Computed values

molybdenum mononitride (MoN) [P3m1], Re substitutional on Mo (Re(Mo)), substituted fraction x = 1/18
functional: r2SCAN+SOC
density of states within about 0.4 eV of the Fermi energy: 0.538 states/eV per atom

A15 tungsten, substitutional In impurity (In(W)) (12-fold site), substituted fraction x = 1/32
functional: PBEsol
density of states within about 0.4 eV of the Fermi energy: 0.527 states/eV per atom

ZrTiSiGe [Pm], neutral Ti vacancy (7-fold site), 32-atom cell
functional: LDA
density of states within about 0.4 eV of the Fermi energy: 0.461 states/eV per atom

Hf5S3Se5Te2 [P3m1], neutral S-on-Se antisite defect (S(Se)) (site 5 of 5), periodic cell with 45 atoms
functional: OFR2
density of states within about 0.4 eV of the Fermi energy: 0.222 states/eV per atom

Ba2Sn2Sb3 [P-1], neutral Sn-on-Sb antisite defect (Sn(Sb)) (site 2 of 3), periodic cell with 28 atoms
functional: HSE06
density of states within about 0.4 eV of the Fermi energy: 0.241 states/eV per atom

AgCu5 [Cmmm]
functional: PBEsol
density of states within about 0.4 eV of the Fermi energy: 0.294 states/eV per atom

Ca2Pt4Zn3Ga [P-4m2], neutral Zn vacancy (4-fold site), 30-atom cell
functional: HSE12s
density of states within about 0.4 eV of the Fermi energy: 0.266 states/eV per atom

ZrNbN2 [P6_3mc]
functional: vdW-DF2
density of states within about 0.4 eV of the Fermi energy: 0.446 states/eV per atom